r2SCAN shifted to the HSE06 gap run on In2Sn3S7 in P21/m finished: calculated onset above band gap = 0.15 eV, onset of direct absorption at 10 per μm = 2.09 eV, direct absorption at 589 nm = 11 per μm, efficiency of an ideal solar cell 0.5 μm thick by direct absorption = 27.9 %
r2SCAN meta-GGA run on LaPdSbO6 in P-31c, 121Sb Mössbauer spectroscopy finished: isomer shift against InSb (Sb) = 7.36 mm/s, quadrupole coupling (Sb) = -2.11 mm/s, field gradient Vzz (Sb) = 4.82 ×10²¹ V/m², field gradient's asymmetry (Sb) = 0.00